{"compound": "ordered Mo₀.₅W₀.₅Se₁.₇₅S₀.₂₅", "space_group": "Cm", "system": "uniaxially strained by -1.5% along [001]", "method": "GFN1-xTB (tight binding)", "remark": "doubtful: it relaxed to a cell whose proportions differ from the given one's by over 8%; without LO-TO splitting", "highest Γ-point phonon frequency [cm-1]": 354}
{"compound": "Sc4HfTiIn6", "space_group": "I4/mmm", "system": "+2.25% biaxial strain in the (001) plane", "method": "r²SCAN", "remark": "without LO-TO splitting", "highest Γ-point phonon frequency [cm-1]": 234}
{"compound": "BSi₂P", "space_group": "I-42d", "method": "GGA-PBEsol", "bulk modulus [GPa]": 124}
{"compound": "CaMgBiH", "space_group": "P4/nmm", "method": "mBJ", "computed min. direct gap [eV]": 1.363}
{"compound": "TaPO₅", "space_group": "P4/nmm", "method": "r²SCAN+D3(BJ)", "computed energy gap [eV]": 4.39}
{"compound": "TaVSiC₃", "space_group": "P3m1", "method": "DFT-LDA", "electronic DOS in a window of about ±0.2 eV centered on the Fermi energy [states/eV per atom]": 0.569}
{"compound": "Fe8Co2SnSi", "space_group": "I4/mmm", "method": "HSE", "computed energy gap [eV]": 0.00}
{"compound": "ordered Sc₀.₂Al₀.₈N", "space_group": "I-4m2", "system": "uniaxially strained by -0.75% along [100]", "method": "r²SCAN", "atomic volume [Å^3/atom]": 11.1}
{"compound": "Zn2Sn2As3Sb", "space_group": "C2", "system": "-1.6% biaxial strain in the (001) plane", "method": "r²SCAN", "softest optical mode frequency at q = 0 (negative if unstable) [cm-1]": 57.94}
{"compound": "ordered MoS₀.₄Se₁.₂Te₀.₄", "space_group": "P3m1", "method": "rVV10", "formation energy [eV per atom]": -0.36}
{"compound": "Ba₂ZnTeO₆", "space_group": "Fm-3m", "method": "PET-OMAD-S (machine-learned potential)", "remark": "without LO-TO splitting", "highest Γ-point phonon frequency [cm-1]": 663}
{"compound": "Cs₂PtCl₂Br₂", "space_group": "Pmm2", "method": "HISS", "computed energy gap [eV]": 4.13}
{"compound": "ordered Sn₀.₂₅Ge₀.₁₂₅Si₀.₆₂₅", "space_group": "P3m1", "system": "ε_biax = -1.6% in the (0001) plane", "method": "HISS+SOC", "remark": "doubtful", "computed energy gap [eV]": 0.34}
{"compound": "NbW₅V₂", "space_group": "I4/mmm", "method": "PET-OMAD-S (machine-learned potential)", "bulk modulus [GPa]": 247}
{"compound": "RuRh₄Co₅", "space_group": "P4/mmm", "method": "GGA-PBEsol", "remark": "doubtful: it relaxed to a cell whose proportions differ from the given one's by over 8%", "electronic DOS in a window of about ±0.2 eV centered on the Fermi energy [states/eV per atom]": 1.697, "spin polarization near EF [%]": -42.14, "elastic stiffness c11 [GPa]": 154.3, "elastic stiffness c12 [GPa]": 346.4, "elastic stiffness c13 [GPa]": 191.7, "elastic stiffness c33 [GPa]": 283.8}
{"compound": "NiPt₅Cu₄Ga₂", "space_group": "C2/m", "method": "MACE-MPA-0 (machine-learned potential)", "atomic volume [Å^3/atom]": 13.8}